| Compound | Symmetry | Case | Method | Remark | Calculated band gap [eV] |
|---|---|---|---|---|---|
| Ca2Ni2O5 | No. 123 | - | AM05 | - | 0.0 |
| Cd4SnSiO8 | No. 156 | - | DD-RSH-CAM | - | 3.5 |
| HfW3C2N2 | No. 12 | - | MS-PBEl | - | 0.0 |
| Sr3GeO | No. 62 | +1.5% biaxial strain in the (001) plane, other dimensions held | hybrid DFT (HSE06) | - | 0.9 |
| Ti4AlGeC2 | No. 187 | - | PBEsol+DMFT | - | 0.0 |
| LiBGeS4 | I-4 | I-4 order with 78% unlike pairs | hybrid DFT (HSE06) | - | 2.6 |
| TlRbLi2TeSe | No. 6 | +3% biaxial strain in the (001) plane, other dimensions held | hybrid DFT (HSE06) | - | 2.1 |
| ScHfNO2 | I212121 | - | WC | - | 2.2 |
| HfZrO4 (HZO) | No. 14 | - | PBE0@PBE | - | 6.4 |
| In3NP2 | No. 156 | +0.8% biaxial strain in the (0001) plane | hybrid DFT (HSE06) | - | 0.0 |
| Pb2SSe | - | sheet | DFT-LDA | doubtful | 1.2 |
| InTe2 | Cmcm | - | HSE06+D3(BJ) | - | 0.0 |
| double perovskite LiLa2TaO6 | - | at 6 GPa | revPBE0 | doubtful: the step to a band edge, which was taken from another method's bands, may not hold here | 6.5 |
| HgZnSeTe | P3m1 | - | PBEsol0 | - | 0.9 |
| Be4CdTe5 | No. 119 | - | DFT (r2SCAN) | - | 2.2 |
| Y3CoO | P4/mbm | - | DFT (r2SCAN) | - | 0.0 |